Crystal	System	Method	Remark	Result
InGaZnO$_{4}$ in the amorphous phase	nearest metal to an H on metal at an O vacancy holding one H (charge +1)	HSE06 ΔSCF on r²SCAN geometries	not checked against measurements; a learned potential made the glass; some sites include a lasting rearrangement of the glass	1-standard-deviation spread of the Ga 2p XPS chemical shift over the 22 sites at which that atom is gallium 0.27 eV
amorphous Ga-Zn oxide (Ga:Zn = 1:1)	metal with a share of the trapped electrons at an O vacancy holding one H (charge -1; with two electrons trapped on metals)	LAK ΔSCF on r²SCAN geometries	not checked against measurements; a learned potential made the glass; most sites are probably less stable than at charge +1	1-standard-deviation spread of the Ga 2p XPS chemical shift over the 8 sites at which that atom is gallium 0.29 eV; 1-standard-deviation spread of the Zn 2p XPS chemical shift over the 4 sites at which that atom is zinc 0.42 eV
a-In–Ga–Zn–O with cation ratio In:Ga:Zn = 2:3:1	nearest metal to an H on metal at an O vacancy holding one H (charge +1)	r²SCAN ΔSCF	not checked against measurements; a learned potential made the glass; some sites include a lasting rearrangement of the glass	1-standard-deviation spread of the Ga 2p XPS chemical shift over the 6 sites at which that atom is gallium 0.17 eV
a-In–Ga–Zn–O with cation ratio In:Ga:Zn = 1:3:6	metal with a share of the trapped electrons at interstitial H (charge -1; with two electrons trapped on metals)	LAK ΔSCF on r²SCAN geometries	not checked against measurements; a learned potential made the glass; some sites include a lasting rearrangement of the glass; most sites are probably less stable than at charge +1	1-standard-deviation spread of the Ga 2p XPS chemical shift over the 5 sites at which that atom is gallium 0.10 eV
amorphous In-Ga-Zn oxide (In:Ga:Zn = 4:2:3)	metal with a share of the trapped electrons at interstitial H (charge -1; with two electrons trapped on metals)	r²SCAN ΔSCF	not checked against measurements; a learned potential made the glass; some sites include a lasting rearrangement of the glass; most sites are probably less stable than at charge +1	1-standard-deviation spread of the Ga 2p XPS chemical shift over the 4 sites at which that atom is gallium 0.19 eV